[PBEsol on r2SCAN+rVV10 geometries] substrate-free HfO2 film with a thickness of 12 cation layers, cut parallel to the (011) plane of the polar Pca21 crystal, Ps along c, 1 × (F⁻ adsorbed on the + face, F replacing O on the − face) per cell of area 37 Å² (remark: not checked against measurements): surface formation energy (mean of both faces, relative to the crystal and free HF and H2O at 0 K) = 0.96 J m⁻², relative energy ΔE with the bulk m-phase (P21/c) and isolated HF and H2O at 0 K as reference states = 244.7 meV per cation, energy of the uncleaved crystal above the bulk monoclinic phase (space group P21/c) = 60.0 meV per cation, energy change relative to the clean slab per surface charge pair added, with HF uptake and H2O release (negative if favourable) = -4.816 eV, vacuum level difference between the polar faces (positive minus negative) = 2.10 eV